Computed values

At the PBEsol level, a (100)-oriented film of ThPd$_2$Si$_2$ (about 10 Å thick) shows a density of states within about 0.2 eV of the Fermi level of 0.697 states/eV per atom.
At the r2SCAN level, the (0 0 1) surface plane of TiN (12.6 Å film) shows a density of states within about 0.2 eV of the Fermi level of 0.343 states/eV per atom.
At the PBEsol level, the (11$\bar{2}$0) surface plane of NiFe (space group P$\bar{6}$m2) (4.9 Å film) (remark: doubtful) shows a density of states within about 0.2 eV of the Fermi level of 0.995 states/eV per atom and a spin polarisation near the Fermi level of -67.49 %.
According to PBE, the (1 0 0) surface plane of LaCoSi (space group P4/nmm) (8.1 Å film) has a density of states within about 0.2 eV of the Fermi level of 0.592 states/eV per atom and a largest spin moment on one atom of 0.000 μB.
According to LDA, the (100) surface of NbNiAl2 (space group I-4m2) (5.7 Å film) has a density of states within about 0.2 eV of the Fermi level of 0.774 states/eV per atom.
At the r2SCAN+D3(BJ) level, TaSSe (space group P21/m) shows a density of states within about 0.2 eV of the Fermi level of 0.451 states/eV per atom.
According to r2SCAN, a (001)-oriented film of In (about 9 Å thick, with Au for the outermost In) (remark: doubtful) has a density of states within about 0.2 eV of the Fermi level of 0.312 states/eV per atom.
At the PBE level, the (1 1 0) surface plane of NiCu$_2$ (space group C2/m) (9.9 Å film) (remark: doubtful) shows a density of states within about 0.2 eV of the Fermi level of 0.679 states/eV per atom.